Q: What does r2SCAN give for CaTeO4 in P2/c?
A: The ΔHf is -1.93 eV/atom.

Q: What does r2SCAN give for Sr11Os4O24 in I41/a?
A: The ΔHf is -2.40 eV/atom.

Task: estimate the r2SCAN+rVV10 result for K4Y3PuSe8 in R-3m.
Answer: ΔHf -2.00 eV/atom

Task: estimate the r2SCAN result for Sc3Mg2Ni3 intermetallic in P6_3/mcm.
Answer: ΔHf -0.28 eV/atom